First-principles data

Compound & Case & Functional & Remark & ¹¹⁵In NQCC (C_Q) [MHz] \\
\hline
a-In–Ga–Zn–O with cation ratio In:Ga:Zn = 4:1:1 & In atom (bonded to 5 O; to 6 O without the defect; 2.54 Å from the defect) at an O vacancy (charge +2; the missing O was bonded to 3 In; nearest metals In at 2.3 Å, In at 2.5 Å, In at 2.8 Å, In at 3.0 Å and In at 3.1 Å) & LAK on r2SCAN geometries & such values missed their lab check, which had only other elements; a learned potential made the glass & 125 \\